With r²SCAN, we obtain for Rh2CuZn in C2/m an interband ε<sub>2</sub> at 3 eV of 12 and an interband ε<sub>2</sub> at 5 eV of 5.9.